Computed values

CH2CH2OH on the hfac-covered Ru(0001) surface (1.3 hfac nm⁻²), 1.59 nm² cell, hfac: hexafluoroacetylacetonate
functional: RPBE//rev-vdW-DF2
remark: the same calculation in rev-vdW-DF2 missed its lab check on clean surfaces; the clean surface's cell may differ in width
adsorption energy relative to that on the clean surface (positive = destabilized): -0.22 eV

PF3 adsorbed on Al/Rh-terminated RhAl(110) precovered with 7.9 P per nm², 1.01 nm² cell
functional: optB88-vdW//rev-vdW-DF2
remark: the same calculation in rev-vdW-DF2 missed its lab check on clean surfaces; the layer has a lower arrangement that the search missed; the search may have missed a lower arrangement of the layer; it binds differently on the clean surface
adsorption energy relative to that on the clean surface (positive = destabilized): 1.22 eV

SiH3Cl/IrSi(011) (b < a < c setting, Si-terminated) with 7.6 Si/nm² preadsorbed, slab area 1.57 × 10⁻¹⁴ cm² per cell
functional: optB88-vdW//rev-vdW-DF2
remark: the same calculation in rev-vdW-DF2 missed its lab check on clean surfaces; an adsorbed state may be short-lived
adsorption energy relative to that on the clean surface (positive = destabilized): -0.02 eV

CH2CH2OH adsorbed on Mo(110) precovered with 2.9 (CH3)3CN per nm², 1.75 nm² cell
functional: r2SCAN+rVV10//rev-vdW-DF2
remark: the same calculation in rev-vdW-DF2 missed its lab check on clean surfaces; the clean surface was searched harder than the layer; the clean surface's cell may differ in width
adsorption energy relative to that on the clean surface (positive = destabilized): 0.56 eV

TaF5 adsorbed on H-precovered (17.2 nm⁻²) Al-terminated Al3Ta(110), slab area 1.4 × 10⁻¹⁴ cm² per cell
functional: r2SCAN+rVV10//rev-vdW-DF2
remark: the same calculation in rev-vdW-DF2 missed its lab check on clean surfaces; the surface itself rearranges; the search may have missed a lower arrangement of the layer; may include a further rebuilding of the surface; it binds differently on the clean surface
adsorption energy relative to that on the clean surface (positive = destabilized): 0.87 eV

H(ads) on RuAl(100) (Al termination, O precoverage 22.3 nm⁻²), slab area 1.07 × 10⁻¹⁴ cm² per cell
functional: rev-vdW-DF2
remark: this method missed its lab check on clean surfaces; the surface itself rearranges; may include a further rebuilding of the surface; the clean surface was searched harder than the layer
adsorption energy relative to that on the clean surface (positive = destabilized): 0.17 eV

HCO on the hfac-covered Ir(111) surface (1.9 hfac nm⁻²), 1.61 nm² cell, hfac: hexafluoroacetylacetonate
functional: rev-vdW-DF2
remark: this method missed its lab check on clean surfaces; the clean surface's cell may differ in width
adsorption energy relative to that on the clean surface (positive = destabilized): 0.07 eV

SiH2Cl2 on Si-terminated TaSi2(10-12) with 7.9 preadsorbed CH3O per nm², slab area 1.53 × 10⁻¹⁴ cm² per cell
functional: rev-vdW-DF2
remark: this method missed its lab check on clean surfaces; the surface itself rearranges; the layer rearranges into a lower form than its reference; an adsorbed state may be short-lived; it may split as it lands; the layer has a lower arrangement that the search missed; the search may have missed a lower arrangement of the layer; may include a further rebuilding of the surface; it binds differently on the clean surface
adsorption energy relative to that on the clean surface (positive = destabilized): 0.55 eV

Al(CH3)2 adsorbed on Al-terminated γ-TiAl(110) precovered with 7.3 I per nm², 1.37 nm² cell
functional: RPBE//rev-vdW-DF2
remark: the same calculation in rev-vdW-DF2 missed its lab check on clean surfaces; the surface itself rearranges; the layer rearranges into a lower form than its reference; an adsorbed state may be short-lived; the layer has a lower arrangement that the search missed; the search may have missed a lower arrangement of the layer; may include a further rebuilding of the surface; it binds differently on the clean surface
adsorption energy relative to that on the clean surface (positive = destabilized): 0.39 eV

Al(C2H5)3 adsorbed on Al/Ir-terminated IrAl(110) precovered with 3.9 C2H5 per nm², 1.02 nm² cell
functional: optB88-vdW//rev-vdW-DF2
remark: the same calculation in rev-vdW-DF2 missed its lab check on clean surfaces; an adsorbed state may be short-lived; it may split as it lands; a bond is so stretched that an adsorbate may be little more than its pieces
adsorption energy relative to that on the clean surface (positive = destabilized): 0.87 eV

SiH3SiHSiH3 on nickel-terminated δ-Ni2Si(100) (axes b < a < c) with a pre-existing silicon coverage of 13.4 atoms per nm², slab area 1.05 × 10⁻¹⁴ cm² per cell
functional: rev-vdW-DF2
remark: this method missed its lab check on clean surfaces; the surface itself rearranges; a bond is so stretched that an adsorbate may be little more than its pieces; an adsorbed state may be short-lived; the clean surface was searched harder than the layer
adsorption energy relative to that on the clean surface (positive = destabilized): 2.64 eV

SiHCl3 on MnP-type RhSi(011) (axes b < a < c), Si termination, precovered with 10.1 F per nm², slab area 1.58 × 10⁻¹⁴ cm² per cell
functional: r2SCAN+rVV10//rev-vdW-DF2
remark: the same calculation in rev-vdW-DF2 missed its lab check on clean surfaces; the surface itself rearranges; the layer rearranges into a lower form than its reference; may include a further rebuilding of the surface; it binds differently on the clean surface
adsorption energy relative to that on the clean surface (positive = destabilized): -0.02 eV

SiH2Cl2 adsorbed on Cl-precovered (8.9 nm⁻²) Si-terminated Mo3Si(110), slab area 1.35 × 10⁻¹⁴ cm² per cell
functional: optB88-vdW//rev-vdW-DF2
remark: the same calculation in rev-vdW-DF2 missed its lab check on clean surfaces; it may split as it lands; an adsorbed state may be short-lived; it binds differently on the clean surface
adsorption energy relative to that on the clean surface (positive = destabilized): 1.08 eV

Sc(Me-amd)Cp2 adsorbed on Al/Sc-terminated Al3Sc(111) precovered with 6.9 CH3 per nm², 2.03 nm² cell, Me-amd: N,N'-dimethylacetamidinate
functional: RPBE//rev-vdW-DF2
remark: the same calculation in rev-vdW-DF2 missed its lab check on clean surfaces; it binds differently on the clean surface
adsorption energy relative to that on the clean surface (positive = destabilized): 0.30 eV

Rh(EtCp)(chd) adsorbed on Rh(211) precovered with 7.3 CO per nm², 1.78 nm² cell, chd: 1,3-cyclohexadiene
functional: optB88-vdW//rev-vdW-DF2
remark: the same calculation in rev-vdW-DF2 missed its lab check on clean surfaces; an adsorbate's ring lies on the surface, and has nearly left its metal; it binds differently on the clean surface
adsorption energy relative to that on the clean surface (positive = destabilized): 0.74 eV

Co(acac)3 adsorbed on Co/Si-terminated CoSi(100) precovered with 5.1 Cl per nm², 1.56 nm² cell, acac: acetylacetonate
functional: optB88-vdW//rev-vdW-DF2
remark: the same calculation in rev-vdW-DF2 missed its lab check on clean surfaces; it binds differently on the clean surface
adsorption energy relative to that on the clean surface (positive = destabilized): 1.36 eV

atomic H adsorbed on Al-terminated θ-CuAl2(001) precovered with 10.9 H per nm², 1.83 nm² cell
functional: r2SCAN+rVV10//rev-vdW-DF2
remark: the same calculation in rev-vdW-DF2 missed its lab check on clean surfaces; the clean surface's cell may differ in width
adsorption energy relative to that on the clean surface (positive = destabilized): 0.30 eV

SiH4 adsorbed on Si-terminated tetragonal WSi2(112) precovered with 14.5 O per nm², 1.24 nm² cell
functional: optB88-vdW//rev-vdW-DF2
remark: the same calculation in rev-vdW-DF2 missed its lab check on clean surfaces; the surface itself rearranges; the layer has a lower arrangement that the search missed; may include a further rebuilding of the surface; it binds differently on the clean surface
adsorption energy relative to that on the clean surface (positive = destabilized): -0.15 eV

Al(CH3)2 adsorbed on Al/Ni-terminated NiAl(110) precovered with 1.2 iPr-amd per nm², 1.64 nm² cell, iPr-amd: N,N'-diisopropylacetamidinate
functional: optB88-vdW//rev-vdW-DF2
remark: the same calculation in rev-vdW-DF2 missed its lab check on clean surfaces; the clean surface's cell may differ in width
adsorption energy relative to that on the clean surface (positive = destabilized): -0.04 eV

H2 on Si-terminated PtSi(011) (cell axes b < a < c) pre-covered with 12.7 Pt/nm², slab area 1.58 × 10⁻¹⁴ cm² per cell
functional: rev-vdW-DF2
remark: this method missed its lab check on clean surfaces; the surface itself rearranges; the layer rearranges into a lower form than its reference; it may split as it lands; an adsorbed state may be short-lived; the layer is metastable; it binds differently on the clean surface
adsorption energy relative to that on the clean surface (positive = destabilized): -0.12 eV